DFT results

[DFT-PBEsol] Au, (111)-oriented film, approx. thickness 12 Å, Pd instead of the outermost Au: mean nearest-neighbour distance = 2.789 Å, thickness excluding van der Waals radii = 9.058 Å, nearest-neighbour distance from a substitution site to the rest of the slab = 2.770 Å
[DFT-PBEsol] δ′-Ti2N(001) surface, 4.4 Å thick layer: mean nearest-neighbour distance = 2.079 Å, slab thickness between the outermost nuclei = 2.521 Å, closest atom–atom distance = 2.075 Å